Computed values

Sn$_{3}$Cu$_{2}$ in #194 was studied in PBEsol, where its DOS within ~0.2 eV of E$_{F}$ equals 0.406 states/eV per atom.
Within TM, Ti$_{3}$Zr$_{2}$Si$_{4}$(010) surface in #14 (10.2 Å film) (remark: doubtful: it includes the strain energy of another functional's geometry) is found to have a specific surface energy of 2.77 J m-2.
Within vdW-DF-C09, a neutral Cu interstitial in LaCu4AsP2 in P4/nmm (32-atom cell) is found to have a DOS within ~0.4 eV of E$_{F}$ of 0.164 states/eV per atom.
The (001) surface of AcBr2I in Cmcm (9.5 Å film) was studied in MACE-MPA-0 (machine-learned potential), where its specific surface energy equals 0.10 J m-2.
Within HSE06, the (110) surface of TiTaMo2 in Cmcm (10.3 Å film) is found to have a DOS within ~0.2 eV of E$_{F}$ of 0.889 states/eV per atom.
Within PBEsol, Zn$_{4}$Th(100) surface in #139 (4.2 Å film) is found to have a calculated energy gap of 0.00 eV.
Within PBEsol+DMFT, S substituting for O (site 3 of 3) in Ca2NiWO6 in P21/c (1 in 24) is found to have a largest persistent d-electron local moment in the paramagnet of 1.870 Bohr magnetons and a max. instantaneous d moment of 1.911 Bohr magnetons.
Ga replacing Si (Ga$_\text{Si}$) in La$_{5}$Si$_{2}$Sb in #69 (1 in 8) was studied in PBEsol, where its DOS within ~0.4 eV of E$_{F}$ equals 1.184 states/eV per atom.
Zn$_{4}$AuCa$_{5}$(110) surface in #123 (5.1 Å film) was studied in r²SCAN, where its avg. NN distance r$_{NN}$ equals 2.873 Å, its film thickness measured between the outermost atomic centers equals 3.946 Å and its shortest interatomic distance equals 2.686 Å.
Within PBEsol, the neutral Mg vacancy (V$_\text{Mg}$) in La$_{7}$Mg in #225 (32-atom cell) is found to have a DOS within ~0.4 eV of E$_{F}$ of 1.413 states/eV per atom.
Within r²SCAN, ScTeS in #63 is found to have a lattice parameter a of 3.978 Å, a lattice constant b of 14.54 Å and a cell length c of 5.278 Å.
Zn substituting for Ag in La6AgGa in C2/m (1 in 4) was studied in rev-vdW-DF2 (remark: doubtful: it includes the strain energy of another functional's geometry), where its substitutional energy equals -0.12 eV.
VNb$_{2}$Se$_{4}$(010) surface in #12 (6.9 Å film) was studied in HSE06 (remark: not the ground state; doubtful: it includes the strain energy of another functional's geometry), where its specific surface energy equals 0.84 J m-2.
Within BEEF-vdW, K replacing La (K$_\text{La}$) (next to 8 Ge and 4 Pt) in PtLa$_{2}$Ge$_{3}$ in #25 (1 in 8) (remark: doubtful: it includes the strain energy of another functional's geometry) is found to have a substitutional energy of 2.43 eV.
C replacing N (C$_\text{N}$) (next to 4 Ti and 2 Zr) in Ti$_{3}$Zr$_{2}$HfN$_{6}$ in #10 (1 in 12) was studied in rev-vdW-DF2, where its DOS within ~0.4 eV of E$_{F}$ equals 0.400 states/eV per atom.
Within HSE06, the neutral Au vacancy (V$_\text{Au}$) (next to 1 Ag and 6 Ba) in AgAu$_{2}$PdBa$_{6}$ in #146 (30-atom cell) is found to have a DOS within ~0.4 eV of E$_{F}$ of 0.601 states/eV per atom.
Pd replacing Cu (Pd$_\text{Cu}$) in SnAuCu in #139 (1 in 10) was studied in OFR2, where its DOS within ~0.4 eV of E$_{F}$ equals 0.319 states/eV per atom.
Within PET-MAD-S 1.6 (machine-learned potential), Au$_{2}$Nb in #63 is found to have a frequency of the lowest Γ-point optical mode (negative values denote imaginary frequencies) of 69.87 1/cm.
A sheet of InSbS4 in P2/m (1 layer) was studied in r²SCAN+rVV10, where its ΔH$_{f}$ equals -0.39 eV/atom.
Within HSEsol, the (111) surface of Rb2ReCl6 in Fm-3m (5.7 Å film) (remark: not the ground state; doubtful: it includes the strain energy of another functional's geometry) is found to have a specific surface energy of 0.07 J m-2.
Within r²SCAN, neutral antisite S on the Se sublattice (S$_\text{Se}$) (next to 4 Cd) in Zn$_{6}$Cd$_{2}$S$_{5}$Se$_{3}$ in #156 (48-atom cell, from the pure elements) is found to have an energy of formation of -0.32 eV.
Within r²SCAN, neutral antisite Ti on the Ru sublattice (Ti$_\text{Ru}$) (next to 2 Al and 6 Ti) in AlRu$_{6}$Ti$_{5}$ in #71 (24-atom cell, from the pure elements) is found to have an energy of formation of 2.18 eV.
Within LDA, a (100)-oriented film of potassium manganese fluoride (about 9 Å thick, with H for the outermost F) is found to have an E$_{vac}$ − E$_{VBM}$ of 3.78 eV.
Nb$_{9}$Ta(110) surface in #123 (4.6 Å film) was studied in r²SCAN, where its calculated energy gap equals 0.00 eV.
Al$_{3}$Pt$_{2}$Sr$_{2}$(001) surface in #12 (6.5 Å film) was studied in PBEsol (remark: doubtful), where its DOS within ~0.2 eV of E$_{F}$ equals 0.825 states/eV per atom.
Within PET-OMat-S+D3(BJ) (machine-learned potential), I replacing S (I$_\text{S}$) (site 4 of 6) in a sheet of Sb$_{3}$AsS$_{6}$ (1 in 18) is found to have a substitutional energy of 0.37 eV.
AuYO$_{2}$(10$\bar{1}$0) surface in #194 (12.2 Å film) was studied in PBEsol, where its electron affinity χ equals 3.03 eV.
Al$_{6}$Cu$_{3}$Co in #156 was studied in r²SCAN+rVV10, where its DOS within ~0.2 eV of E$_{F}$ equals 0.174 states/eV per atom.
Within MS1, Cu$_{3}$AgRu$_{2}$(110) surface in #38 (4.4 Å film) is found to have a DOS within ~0.2 eV of E$_{F}$ of 0.712 states/eV per atom.
Within PBEsol, the (110) surface of Hf2Au3 in P4/nmm (9.9 Å film) is found to have a DOS within ~0.2 eV of E$_{F}$ of 0.490 states/eV per atom.
The neutral Mg vacancy (V$_\text{Mg}$) (site 2 of 2) in HgMg$_{3}$S$_{4}$ in #65 (32-atom cell) was studied in HSE06, where its calculated widest band gap in the vicinity of the Fermi level equals 1.631 eV and its calculated electronic gap between occupied and empty levels equals 0.000 eV.
Co replacing Ti (Co$_\text{Ti}$) in titanium trisulfide in #11 (25% Co) was studied in r²SCAN+rVV10, where its total magnetization of the cell equals 1 Bohr magnetons and its maximum local spin moment equals 0.887 Bohr magnetons.